Simulation summary

Task: estimate the PBE+D3(BJ) result for ZrSn2S6 [C2/m, No. 12].
Answer: electron band mass 0.68 m₀